Task: estimate the DFT (PBE) result for the (001) ordered GaP₀.₅As₀.₅ surface (C2/m, monoclinic) (t_film = 13.6 Å).
Answer: average nearest-neighbor distance 2.386 angstrom, slab thickness between the outermost nuclei 13.40 angstrom and shortest nearest-neighbor distance 2.202 angstrom

Q: What does HSE06@PBE give for a slab cut parallel to the (112̄0) plane of YAlO₃ (film thickness ~11 Å, plane indexed on the ordered lattice)?
A: The theoretical band gap is 5.63 eV.

Q: What does DFT (PBE) give for the (010) CV₂ surface (Pbcn, orthorhombic) (t_film = 11.5 Å)?
A: The electron work function is 3.56 eV.

Task: estimate the r2SCAN+D3(BJ) result for a 2D form of BiSbS₃ (Cm, monoclinic) (2-layer stack) (remark: doubtful).
Answer: directionally averaged hole effective mass (harmonic mean) 2.260 m₀

Task: estimate the r2SCAN+rVV10 result for TaMo₂ReS₄Te₄ (Pm, monoclinic) (remark: doubtful: it includes the strain energy of another functional's geometry).
Answer: alloy formation enthalpy from the Pm parent compounds Mo₃ReS₄Te₄ and Ta₃ReS₄Te₄ -13.87 meV per atom

Q: What does DFT (PBE) give for a neutral Hg-on-S antisite (next to 4 Zn) in HgZn2S3 (P63mc) (36-atom cell)?
A: The avg. 1NN radial relaxation around the defect (+ outward, − inward) is 0.290 angstrom and the max. displacement of host atoms is 0.346 angstrom.

Task: estimate the DFT (PBEsol) result for GaBi (P4/nmm, tetragonal).
Answer: atomic volume 25.7 Å³ per atom

Q: What does DFT (PBE) give for the (010) Zr₂NiP surface (P2₁/m, monoclinic) (t_film = 5.5 Å)?
A: The density of electronic states g(E) within roughly 0.2 eV on either side of the Fermi level is 1.167 states/eV per atom.